a-SiO<sub>2</sub> functionalized with OH at 4.1 groups/nm², C atom (in a molecule with no bond to the surface; bonded to 2 C and N) of intact adsorbed aniline, areal coverage of 0.69 per square nanometer
functional: PBEsol ΔSCF on r2SCAN+rVV10 geometries
remark: not checked against measurements; one small patch, and a learned potential made the glass; the surface is metastable, as it has a lower form
C 1s XPS chemical shift with respect to aniline in the gas phase (C bonded to N and 2 C): -0.16 eV